Simulation summary

crystal; case; method; remark; desorption energy of the etch product [eV]
α-AlF3(01-12) at its sixfold-coordinated site; reaction Al(tfac)3* → Al vacancy + Al(tfac)3(g) (tfac = trifluoroacetylacetonate) at a top Al atom (originally bonded to 6 F), 1.92 nm² cell; RPBE//r2SCAN+rVV10; "not checked against measurements; a state may be metastable"; -0.49